HSE06 run on Tl6OSe2 [P-3m1] finished: ρ = 8.916 g/cm³, average nearest-neighbor distance = 2.649 angstrom, a-axis lattice constant = 6.900 angstrom, lattice parameter c = 6.326 angstrom, Tl-site bond distance averaged over the first neighbor shell = 2.522 angstrom
PBEsol run on In5BP6 [C2/m] finished: ρ = 5.555 g/cm³, average nearest-neighbor distance = 2.450 angstrom, a-axis lattice constant = 19.33 angstrom, unit-cell parameter b = 3.776 angstrom, lattice parameter c = 6.690 angstrom, conventional unit cell angle β = 109.4 deg
r²SCAN run on RhKS2 [R3m, rhombohedral] finished: ρ = 4.258 g/cm³, average nearest-neighbor distance = 2.581 angstrom, a-axis lattice constant = 3.665 angstrom, lattice parameter c = 20.73 angstrom, K-site bond length averaged over the 16 nearest neighbours = 3.515 angstrom
PBEsol run on Al2Ni [Fm-3m, cubic] finished: ρ = 4.173 g/cm³, average nearest-neighbor distance = 2.442 angstrom, a-axis lattice constant = 5.639 angstrom, Ni-site bond length averaged over the 8 nearest neighbours = 2.442 angstrom
r²SCAN run on CdZn3Se2Te2 [R3m] finished: ρ = 6.737 g/cm³, average nearest-neighbor distance = 2.758 angstrom, a-axis lattice constant = 3.941 angstrom, lattice parameter c = 39.68 angstrom, Zn-site bond length averaged over the 6 nearest neighbours = 2.780 angstrom
r²SCAN run on Al2PtPdLa4 [Pmm2, orthorhombic] finished: ρ = 6.934 g/cm³, average nearest-neighbor distance = 2.797 angstrom, a-axis lattice constant = 4.400 angstrom, unit-cell parameter b = 4.738 angstrom, lattice parameter c = 10.47 angstrom, La-site bond length averaged over the 7 nearest neighbours = 3.275 angstrom
r²SCAN run on L12 Cu3Pd, +0.75% axial strain in the [110] direction finished: ρ = 9.897 g/cm³, average nearest-neighbor distance = 2.599 angstrom, minimum first-shell coordination distance d_min of Pd = 2.599 angstrom, maximum distance from Pd to its first-shell neighbors = 2.620 angstrom, avg. transverse strain ε_T = -0.250 %
r²SCAN run on TiSrN2O8 [C2/c, monoclinic] finished: ρ = 3.503 g/cm³, average nearest-neighbor distance = 1.505 angstrom, a-axis lattice constant = 16.27 angstrom, unit-cell parameter b = 4.826 angstrom, lattice parameter c = 7.771 angstrom, conventional unit cell angle β = 115.1 deg
r2SCAN+rVV10 run on Sr2SBr2 [R-3m, rhombohedral] finished: ρ = 3.745 g/cm³, average nearest-neighbor distance = 3.028 angstrom, a-axis lattice constant = 4.383 angstrom, lattice parameter c = 29.36 angstrom, Sr-site bond length averaged over the 6 nearest neighbours = 3.037 angstrom
rev-vdW-DF2 run on TiSn3Te8 [C2/m, monoclinic] finished: ρ = 6.493 g/cm³, average nearest-neighbor distance = 2.905 angstrom, a-axis lattice constant = 24.80 angstrom, unit-cell parameter b = 4.050 angstrom, lattice parameter c = 7.454 angstrom, conventional unit cell angle β = 103.3 deg
PBEsol run on V2Li2Se3S [P3m1, trigonal] finished: ρ = 5.035 g/cm³, average nearest-neighbor distance = 2.478 angstrom, a-axis lattice constant = 3.330 angstrom, lattice parameter c = 13.22 angstrom, V-site bond length averaged over the 6 nearest neighbours = 2.455 angstrom
PBEsol run on Al2CuAgNi4 [R-3m, rhombohedral] finished: ρ = 8.003 g/cm³, average nearest-neighbor distance = 2.428 angstrom, a-axis lattice constant = 4.057 angstrom, lattice parameter c = 20.10 angstrom, Ni-site bond length averaged over the 14 nearest neighbours = 2.660 angstrom
PBEsol run on BiNiV [P6_3/mmc, hexagonal] (remark: not the ground state) finished: ρ = 11.20 g/cm³, average nearest-neighbor distance = 2.631 angstrom, a-axis lattice constant = 4.457 angstrom, lattice parameter c = 5.494 angstrom, Bi-site bond length averaged over the 9 nearest neighbours = 2.765 angstrom
HSE06+D3 run on carbon tetrafluoride phase II finished: ρ = 2.183 g/cm³, average nearest-neighbor distance = 1.326 angstrom, conventional unit cell angle β = 121.0 deg, minimum first-shell coordination distance d_min of C = 1.325 angstrom, maximum distance from C to its first-shell neighbors = 1.326 angstrom
HSE06 run on Ca2VInAl2S8 [P-42m] finished: ρ = 2.854 g/cm³, average nearest-neighbor distance = 2.384 angstrom, a-axis lattice constant = 7.233 angstrom, lattice parameter c = 6.187 angstrom, Ca-site bond length averaged over the 8 nearest neighbours = 3.042 angstrom
PBEsol run on Gd2O3 [P63/mmc] finished: ρ = 7.694 g/cm³, average nearest-neighbor distance = 2.240 angstrom, a-axis lattice constant = 3.748 angstrom, lattice parameter c = 12.86 angstrom, Gd-site bond distance averaged over the first neighbor shell = 2.292 angstrom [experiment: Gd2O3 (phase not stated): density 7.41 g/cm³ (theoretical density)]